{"formula": "Al-substituted ZnO (P63mc, Zn-site dopant fraction 2.08%, dopant density 8.8×10²⁰ cm⁻³)", "case": "periodic array of neutral dopants, at the undoped r2SCAN lattice, no spin-orbit coupling", "xc": "HSE06 on r²SCAN geometries", "remark": "this method missed its lab check", "rigid-band blue shift of the absorption edge of the undoped host at the same electron density [eV]": 1.134, "electron optical mass (pristine host, rigid-band model, same carrier concentration) [mₑ]": 0.419, "rigid-band unscreened plasma energy of the pristine host at equal electron density [eV]": 1.70}
{"formula": "a-InGaZnO₄ cooled at a rate of 3 × 10¹² K/s", "case": "In atom (with a share of the trapped electrons; neighbours O at 2.07, 2.15, 2.25 and 2.35 Å; nearest metal In at 2.80 Å; 2.66 Å from the defect) at interstitial H (charge -1; as a hydroxyl; nearest metals Ga at 2.4 Å, Ga at 2.5 Å, Zn at 2.5 Å, Ga at 2.6 Å and In at 2.7 Å)", "xc": "r2SCAN", "remark": "a learned potential made the glass; metals trap two of the electrons, and in HSE06 such forms are almost never as stable as charge +1; includes a lasting rearrangement of the glass", "defect-induced increase in the s-electron population of the atom's sphere": 0.15}
{"formula": "densified a-SiO₂", "case": "one NH3 molecule, at one cell's bottleneck, in a ring of 8 Si and 8 O atoms, centred 1.9 Å from the nearest atom of the undisturbed glass, closest contact H to O 1.99 Å", "xc": "rev-vdW-DF2 on r²SCAN+rVV10 geometries", "remark": "not checked against measurements; the glass is a bond-switching model", "energy barrier for permeation from the gas phase to the highest saddle point on the most favourable path through the glass [eV]": 0.88, "diffusion barrier (highest point on the lowest-barrier path through the glass, relative to the lowest-energy site) [eV]": 1.38}
{"formula": "ZnHBr⁺ → ZnH⁺ + Br (gas phase)", "xc": "ωB97M-V//ωB97X-D3(BJ)", "remark": "not checked against measurements", "ΔE_diss(0 K) [eV]": 1.38}